Simulation summary

When Ge migration by the vacancy mechanism in CuAl2 (I4/mcm) (on Al's site, paired with a vacancy of Al) is calculated with r²SCAN, the magnetic moment of Ge (in the lowest state) is 0.0 μB, the relaxation volume (in the lowest state) is -2.1 Å³, the shortest Ge-Cu distance (in the lowest state) is 2.54 Å and the shortest Ge-Al distance (in the lowest state) is 2.59 Å.